First-principles data

crystal  space group  method  remark  result
orthorhombic TaNb6Mo intermetallic  Cmmm, #65  DFT-r2SCAN  -  average partial charge on tantalum by Bader partitioning -0.15 e; average partial charge on niobium by Bader partitioning 0.14 e; average partial charge on molybdenum by Bader partitioning -0.71 e
trigonal LaMgAuP2 (lanthanum magnesium gold phosphide)  P3m1, #156  DFT-r2SCAN  -  mean La Bader volume 21.3 Å3; mean Mg Bader volume 6.3 Å3; mean Au Bader volume 25.2 Å3; mean P Bader volume 28.1 Å3
orthorhombic Zn3O2H2F4  Pnnm, #58  DFT-r2SCAN  -  average partial charge on zinc by Bader partitioning 1.47 e; average partial charge on oxygen by Bader partitioning -1.25 e; average partial charge on hydrogen by Bader partitioning 0.62 e; average partial charge on fluorine by Bader partitioning -0.79 e
monoclinic La2B3C2  P2/m, #10  DFT-r2SCAN  metallic, and in good metals electrons carry most of the heat  ratio of bulk to shear moduli (K/G) 2.24; longitudinal wave velocity 5.12 km s⁻¹; transverse sound velocity 2.71 km s⁻¹; vm 3.03 km s⁻¹; Debye temp. 366 K; minimal lattice thermal conductivity (k_min) 0.97 W/m·K
tetragonal VW4Si10 (vanadium tungsten silicide)  I4/mmm, #139  DFT-r2SCAN  -  nearest-neighbour spacing d(Si–Si) 2.47 Å; V–Si nearest-neighbor distance 2.54 Å; W–Si nearest-neighbor distance 2.59 Å
Ti3GeO8  C222  DFT-r2SCAN  -  average partial charge on titanium by Bader partitioning 2.37 e; average partial charge on germanium by Bader partitioning 2.58 e; average partial charge on oxygen by Bader partitioning -1.21 e
triclinic Fe21O23 (iron oxide)  P1, #1  DFT-HSE06  -  highest Fe on-site moment magnitude within atom-centered spheres 3.98 μ_B; highest O on-site moment magnitude within atom-centered spheres 0.19 μ_B
monoclinic strontium metaniobate  -  DFT-r2SCAN  -  bulk modulus 119 GPa
trigonal TiFe2P2 (titanium iron phosphide)  P-3m1, #164  DFT-r2SCAN  -  average partial charge on titanium by Bader partitioning 1.52 e; average partial charge on iron by Bader partitioning 0.38 e; average partial charge on phosphorus by Bader partitioning -1.14 e
orthorhombic Fr2MnTiS4 (francium manganese titanium sulfide)  Fddd, #70  r²SCAN+rVV10  -  effective electron mass in the a direction 1.2 m_0; electron effective mass along [010] 3.8 m_0
Au3TaSe4  P-43m  r²SCAN+rVV10  -  Ta–Se nearest-neighbor distance 2.51 Å; Au–Se nearest-neighbor distance 2.57 Å
Ta5Sn2Si  I4/mcm  DFT-r2SCAN  -  lightness in the CIE L*a*b* color space 78; a* (CIELAB colour) 0.00; b* 4; CIE 1976 a,b chroma 4
orthorhombic ScTi3 intermetallic  Pmm2, #25  DFT-r2SCAN  -  electric field gradient (EFG) Vzz at scandium nuclei -2.33 ×10²¹ V/m²; (Vxx − Vyy)/Vzz at the Sc site 0.67; Sc quadrupolar coupling magnitude 12.4 MHz; max. NQR freq. (Sc) 2.53 MHz
AgIrBr4  C2/m  r²SCAN+rVV10  -  electric field gradient (EFG) Vzz at silver nuclei 7.29 ×10²¹ V/m²; (Vxx − Vyy)/Vzz at the Ag site 0.51
Y5In  Cm  DFT-r2SCAN  -  average partial charge on yttrium by Bader partitioning 0.43 e; average partial charge on indium by Bader partitioning -1.90 e
monoclinic Ti7In3 intermetallic  C2/m, #12  DFT-r2SCAN  -  titanium 3d occupation number per atom 2.9; mean energy of the filled titanium 3d states measured from the Fermi level -1.25 eV; indium 5s occupation number per atom 1.2; mean energy of the filled indium 5s states measured from the Fermi level -6.35 eV; indium 5p occupation number per atom 2.6; mean energy of the filled indium 5p states measured from the Fermi level -2.69 eV
orthorhombic RhGaGe (rhodium gallium germanide)  Ima2, #46  DFT-r2SCAN  -  rhodium 4d occupation number per atom 8.4; mean energy of the filled rhodium 4d states measured from the Fermi level -3.00 eV; gallium 4s occupation number per atom 1.2; mean energy of the filled gallium 4s states measured from the Fermi level -6.26 eV; gallium 4p occupation number per atom 1.9; mean energy of the filled gallium 4p states measured from the Fermi level -4.22 eV
monoclinic SnLa4PSe2  P2/m, #10  r²SCAN+rVV10  -  imaginary part of the dielectric constant due to interband transitions at 0.5 eV 4.1; imaginary part of the dielectric constant due to interband transitions at 0.75 eV 3.7; imaginary part of the dielectric constant due to interband transitions at 1 eV 6.1; imaginary part of the dielectric constant due to interband transitions at 1.25 eV 8.3; imaginary part of the dielectric constant due to interband transitions at 1.5 eV 8.2; imaginary part of the dielectric constant due to interband transitions at 2 eV 6.6
monoclinic Cr4MnGa intermetallic  C2/m, #12  DFT-r2SCAN  -  mean Cr Bader volume 13.1 Å3; mean Mn Bader volume 13.2 Å3; mean Ga Bader volume 15.7 Å3
TaCr2B4  Immm  DFT-r2SCAN  metallic, and in good metals electrons carry most of the heat  ratio of bulk to shear moduli (K/G) 1.12; longitudinal wave velocity 7.80 km s⁻¹; transverse sound velocity 4.98 km s⁻¹; vm 5.47 km s⁻¹; Debye temp. 785 K; minimal lattice thermal conductivity (k_min) 2.3 W/m·K
Co4Cu  I4/m  DFT-r2SCAN  -  ρλ along the worst axis 8.21 ×10⁻¹⁶ Ω m²; current spin polarization 65 %
ThRuHg  Cmcm  DFT-r2SCAN  -  lightness in the CIE L*a*b* color space 78; a* (CIELAB colour) 2; b* -3; CIE 1976 a,b chroma 3
orthorhombic CsTlRuF6 (cesium thallium ruthenium fluoride)  Imm2, #44  r²SCAN shifted to the HSE06 gap  -  theoretical absorption onset energy minus bandgap 0.05 eV; direct absorption edge (α = 10 μm⁻¹) 6.46 eV; direct-transition absorption coefficient α(589 nm) 0.00 per μm; ideal solar cell efficiency for a 0.5 μm thick absorber with direct absorption only 2.9 %
orthorhombic Ba3Au2Al2 intermetallic  Immm, #71  DFT-r2SCAN  -  small-sphere absorption in water over the 400–700 nm range 31 μm²/μm³; small-sphere absorption in water over the 700–1350 nm range 6.3 μm²/μm³
tetragonal Mg2SrGeSi  I4mm, #107  DFT-r2SCAN  -  germanium 4s occupation number per atom 1.6; mean energy of the filled germanium 4s states measured from the Fermi level -8.89 eV; germanium 4p occupation number per atom 4.1; mean energy of the filled germanium 4p states measured from the Fermi level -2.66 eV; silicon 3p occupation number per atom 4.0; mean energy of the filled silicon 3p states measured from the Fermi level -2.66 eV
monoclinic Cu6La2CaBa3O13  Cm, #8  DFT-r2SCAN  -  stiffness coefficient c44 35.8 GPa; stiffness coefficient c55 24.2 GPa; stiffness coefficient c66 72.4 GPa; stiffness coefficient c15 -4.6 GPa; stiffness coefficient c25 2.1 GPa; stiffness coefficient c35 -10.0 GPa
tetragonal Mg4GaSn2 intermetallic  I4/mmm, #139  DFT-r2SCAN  -  energy width ΔE of the hyperbolic window 0.00 eV; average interband ε₂ between 800 and 2500 nm 52
GaCr(BO3)2  R-3  r²SCAN+U  -  effective mass of conduction electrons within the a–b plane 5.8 m_0; me* along c 9.2 m_0
monoclinic LiBa2GaO4 (lithium barium gallium oxide)  P21/m, #11  DFT-r2SCAN  -  volume per atom 15.5 Å³/atom
monoclinic CrOF  P21/m, #11  r²SCAN+U  -  me* 15.00 m_0
hexagonal BaMg2Pt3 intermetallic  P6/mmm, #191  DFT-r2SCAN  -  Mg–Pt nearest-neighbor distance 2.67 Å; Ba–Mg nearest-neighbor distance 3.35 Å
orthorhombic Ta4InTe6Se2  Imm2, #44  r²SCAN+rVV10  -  effective electron mass in the a direction 1.6 m_0; electron effective mass along [010] 1.9 m_0; me* along c 2.2 m_0